* HfSnSb (P4/nmm, #129): r²SCAN unscreened plasma frequency 4.66 eV, root-mean-square Fermi velocity 7.19 ×10⁵ m/s, ρλ 17.7 ×10⁻¹⁶ Ω m², smallest principal plasma frequency 2.60 eV, maximum plasma frequency 5.41 eV, resistivity scaling figure of merit ρλ for the best axis 13.3 ×10⁻¹⁶ Ω m²
* Mn2Si2O7 (Cmcm): HSE computed VBM–CBM gap 3.16 eV